Ta$_2$Co$_2$Zn in P4/mbm, #127 was studied in DFT (r2SCAN), where its states at the Fermi level equals 0.35 per eV per atom. Within DFT (r2SCAN), Sr$_2$Ag$_3$Ga$_4$Al in P$\bar{4}$m2, #115 is found to have a states at the Fermi level of 0.41 per eV per atom. CrNi$_7$ in P4/mmm, #123 was studied in DFT (r2SCAN), where its states at the Fermi level equals 1.34 per eV per atom. Within DFT (r2SCAN), RbPtPb in C2/m, #12 is found to have a states at the Fermi level of 0.28 per eV per atom. Hf$_9$TiIn$_2$ in P4/mmm, #123 was studied in DFT (r2SCAN), where its states at the Fermi level equals 0.88 per eV per atom. Within r2SCAN+rVV10, LaSnTe in P4/nmm is found to have a states at the Fermi level of 0.59 per eV per atom. Ba$_4$SbP$_2$ in I$\bar{4}$2d, #122 was studied in r2SCAN+rVV10, where its states at the Fermi level equals 1.00 per eV per atom. Within DFT (r2SCAN), MnFe3 in Imm2 is found to have a states at the Fermi level of 0.62 per eV per atom. Within DFT (r2SCAN), NiAu$_3$Sn$_6$ in P2$_1$/c, #14 is found to have a states at the Fermi level of 0.39 per eV per atom. Within DFT (r2SCAN), FeIr3 in C2/m is found to have a states at the Fermi level of 0.65 per eV per atom. Within DFT (r2SCAN), Ir$_2$AuB$_2$ in I4/mmm, #139 is found to have a states at the Fermi level of 0.25 per eV per atom. La$_3$In$_2$Ga$_2$ in C2/m, #12 was studied in DFT (r2SCAN), where its states at the Fermi level equals 0.64 per eV per atom.